RhSbSe (space group P2₁3, cubic) | GAM | calculated band gap Eg: 0.5 eV
Hf₂N₃W (space group Immm, orthorhombic), in the unit cell of Hf₂CrN₃ | PET-OMat-S (machine-learned potential) | wavenumber of the lowest-lying optical phonon at the Brillouin zone centre (negative if imaginary): -156.6 cm-1
Nb₃PtTa (space group Cm, monoclinic) | LDA (remark: doubtful: it includes the strain energy of another functional's geometry) | ΔH_mix relative to Ta₄Pt (I4/m) and Nb₄Pt (I4/m): -1.839 meV atom⁻¹
Cu₃La₂Ru (space group R3̄m, rhombohedral) | HSE06 | density of electronic states g(E) within roughly 0.2 eV on either side of the Fermi level: 0.477 states/eV per atom
ordered Si₀.₅Sn₀.₅ (space group P6̄m2, hexagonal), (0001)-plane biaxial strain: +1.6% | HSE06 | unit cell dimension a: 4.294 Å | cell parameter along the c axis: 6.946 Å | density: 4.395 g cm⁻³ | average nearest-neighbor distance: 2.500 Å | minimum distance from Si to its nearest neighbors: 2.374 Å | longest Si bond length in the first coordination shell: 2.626 Å
ScInN2 (space group R-3m) | GGA-PBEsol | cell volume per atom: 12 Å^3/atom
KNa₂O₄V (space group I4̄2m, tetragonal), at p = 2.5 GPa | HSE06 | calculated band gap Eg: 5.7 eV
CaGeTe₂ (space group Pm, monoclinic) | r²SCAN (remark: doubtful) | electron effective mass: 0.27 mₑ
Au8Sn (space group I4/mmm) | r2SCAN+rVV10 | calculated band gap Eg: 0.0 eV
LiRh (space group P6̄m2, hexagonal) | HISS | density of electronic states g(E) within roughly 0.2 eV on either side of the Fermi level: 0.464 states/eV per atom
H₆Li₃NaRb₂ (space group C2, monoclinic) | GGA-PBEsol | calculated band gap Eg: 2.6 eV
ordered FrAuSe₀.₇₅S₀.₂₅ (space group Imm2, orthorhombic), at p = 3 GPa | r²SCAN | longest Se bond length in the first coordination shell: 2.428 Å | volume change: -13.34 %